Calculated properties

FeRhSe2 (space group P-4m2), Te substituting for Se, 12.5% Te by rVV10 (remark: doubtful: the cells may be in different spin or electronic states, so their differences needn't come from the stated change) -> net spin moment of the cell 0.004 μB
trigonal ordered MoS1.75Te0.25 (space group P3m1, #156), V_Mo (q = 0) (site 4 of 4), 36-atom host supercell by rVV10 (remark: doubtful) -> net spin moment of the cell 0.319 μB, largest spin moment on one atom 0.077 μB
monoclinic CsLiCdO2 (space group C2/m, #12), V_Cd (q = 0), 30-atom host supercell by optB88-vdW -> net spin moment of the cell 1.999 μB, largest spin moment on one atom 0.302 μB
cubic FrMnF3 (space group Pm-3m, #221), V_Fr (q = 0), 30-atom host supercell by PBEsol (remark: doubtful) -> net spin moment of the cell 0.029 μB, largest spin moment on one atom 4.371 μB